When a substitutional N dopant (N_Si) in Si (1 of 32 replaced) is calculated with PBE, the a-axis lattice constant is 5.392 Å, the mean dopant–neighbour distance over the 4 closest atoms is 2.012 Å and the relative variation of the volume per atom is -4.104 %.
We ran PBE+D3(BJ) on ordered W0.5Mo0.5S1.5Te0.5 in P3m1, No. 156 and found that its a-axis lattice constant is 3.235 Å and its c is 24.85 Å.
When AuAg3 in R-3m, No. 166 is calculated with PBEsol, the a-axis lattice constant is 2.875 Å, the c is 28.00 Å, the D_calc is 12.94 g/cm3, the mean nearest-neighbour distance is 2.858 Å and the shortest interatomic distance is 2.852 Å.
We ran r2SCAN on Zr at the Y position (Zr_Y) in YCuAsP in P4/nmm, No. 129 (1 of 8 replaced) and found that its a-axis lattice constant is 3.803 Å, its c is 9.685 Å, its mean dopant–neighbour distance over the 12 closest atoms is 2.971 Å and its relative variation of the volume per atom is -1.398 %.
We ran r2SCAN on Hf substituting for La in LaYO3 in P-3m1 (1 in 6) and found that its a-axis lattice constant is 3.755 Å, its c is 11.91 Å, its mean dopant–neighbour distance over the 7 closest atoms is 2.230 Å and its relative variation of the volume per atom is -2.828 %.
We ran r2SCAN on Pb substituting for Sn (site 1 of 2) in Ag5CuSn2 in Pm (12.5% Pb) and found that its a-axis lattice constant is 5.129 Å, its lattice parameter b is 4.720 Å, its c is 6.024 Å, its mean dopant–neighbour distance over the 12 closest atoms is 3.020 Å and its relative variation of the volume per atom is 0.844 %.
When a substitutional As dopant (As_Se) in Se in P3_121, No. 152 (1 of 27 replaced) is calculated with PBE+D3(BJ), the a-axis lattice constant is 4.035 Å, the c is 5.109 Å, the mean dopant–neighbour distance over the 2 closest atoms is 2.475 Å and the relative variation of the volume per atom is -2.115 %.
When C substituting for N (site 1 of 2) in Sc2InN3 in Immm (1 in 15) is calculated with PBEsol, the a-axis lattice constant is 3.231 Å, the lattice parameter b is 4.567 Å, the c is 9.558 Å, the mean dopant–neighbour distance over the 6 closest atoms is 2.274 Å and the relative variation of the volume per atom is 0.756 %.